Mo(110) slab with a p(2×1) array of O adatoms in threefold-coordinated hollows (½ monolayer), surface Mo atom (bonded to O and 10 Mo, and to Br of the adsorbate; 1.1 Å below the adsorbate-free surface's top heavy atom) beside reacted HBr (split into Br (on Mo) and H (on Mo)), surface concentration Γ = 0.89 nm⁻² | PBEsol ΔSCF on r2SCAN+rVV10 geometries (remark: other products may be lower) | core-level Mo 3d5/2 binding energy (from the Fermi level, calibrated to one measured line) 228.05 eV | core-level Mo 3d5/2 binding-energy shift (relative to the substrate's own line) 0.16 eV